DFT results

PBEsol on r²SCAN+rVV10 geometries gives a shorted capacitor of tetragonal (P4mm) BaTiO3 (001) between SrO-ended SrRuO3(001) electrodes (17 cation planes thick, ending in TiO2, cubic perovskite SrRuO3 strained to fit the film, abrupt single-domain model, with Hf in place of all the outermost cations at its top interface, polarized toward the top interface) (remark: not checked against measurements; a band edge may be pinned at the Fermi level) an out-of-plane E-field in the film (negative if depolarizing) of -2.2 MV/cm. r²SCAN on r²SCAN+rVV10 geometries gives a Sn atom (in C4H14N3Sn; bonded to 3 N, and to O of the surface) of the adsorbed product of the step O-Sn(NMe2)3* + NH3 → O-Sn(NH2)(NMe2)2* + HNMe2 (earlier: Sn(NMe2)4 binds at O-H and loses NMe2 as HNMe2) on low-cristobalite SiO2 (101) facet terminated by single silanols at 4.9/nm² (surface coverage 0.61 nm⁻²) (remark: the product may have lower forms) a Bader atomic charge q(Sn) in the electronic ground state of 2.17 e, an atoms-in-molecules (AIM) charge on Sn with the core vacancy present and its charge counted of 2.41 e and a core-hole-induced increase in the adsorbate's Bader electron count (overestimates CT) of 0.17. r²SCAN with half a core hole predicts that an O atom (neighbours Ga at 1.84 Å (which has 4 O), Ga at 1.85 Å (4 O), In at 2.21 Å (6 O)) in amorphous InGaZnO4 (defect-free, quenched sample 8, 1 eV broadening, energy scale calibrated to ZnO's measured peak) (remark: not checked against measurements; a learned potential made the glass) has a cross section at the 1st of 3 maxima in the O K-edge NEXAFS spectrum of 1.20 Mb, an absolute height of the 2nd of 3 peaks in the oxygen K-edge absorption spectrum of 1.03 Mb and an absolute height of the 3rd of 3 oxygen K-edge absorption peaks of 0.41 Mb. r²SCAN+rVV10 predicts that the reaction Cl(g) + H* → HCl(g) (abstraction by a radical) at a surface Si atom on hydrogen-terminated Si(001)-2×1 surface (2.36 nm² simulation cell) (remark: this method missed its lab check on barriers; no saddle was found; the barrier from the intact adsorbed state is unknown; the path is probably at a poor site) has an activation barrier from the start of the path of 0.00 eV and an overall barrier height, largest energy difference between any state and a later, higher one, counting desorption of 0.22 eV.